Simulation summary

Crystal; Symmetry; System; Method; Result
orthorhombic ZrTiC; Pmmn, No. 59; -; DFT (r2SCAN); resistivity × MFP, worst axis 58.5 ×10⁻¹⁶ Ω m²
Li4CrOsO6; C2; -; r2SCAN+SOC; "Cr orbital moment for magnetization along [104] -0.022 μB; Os orbital moment for magnetization along [104] -0.078 μB; μ_orb of Os (spins ∥ b) -0.067 μB"
tetragonal IrZnGe; P4/nmm, No. 129; 193Ir nuclear gamma resonance (NGR) spectrum; DFT (r2SCAN); "Mössbauer quadrupole splitting of iridium 0.42 mm/s; electric field gradient Vzz at Ir 2.74 ×10²¹ V/m²; Ir quadrupolar asymmetry parameter ηQ 0.00"
orthorhombic Mg7InGa5; Imm2, No. 44; -; DFT (r2SCAN); number of electrons per f.u. not assigned to any atom 0.13